Calculated properties

According to r2SCAN with HSE06 band edges, interstitial Pd in B-Ta2O5 [C2/c] (remark: further charges may be stable) has a no. of unpaired e⁻ (charge +4) of 0.00, a no. of unpaired e⁻ (charge +3) of 1, a no. of unpaired e⁻ (charge +2) of 0.00, a no. of unpaired e⁻ (charge +1) of 1 and a no. of unpaired e⁻ (charge 0) of 0.00. According to r2SCAN with HSE06 band edges, a substitutional Sb impurity at the Se site (Sb_Se) in sodium triselenide [Pnma] (Wyckoff site 4c, atomic coordinates 0.38, 0.25, 0.2) has a no. of unpaired e⁻ (charge +1) of 0.00, a no. of unpaired e⁻ (charge 0) of 1 and a no. of unpaired e⁻ (charge -1) of 0.00.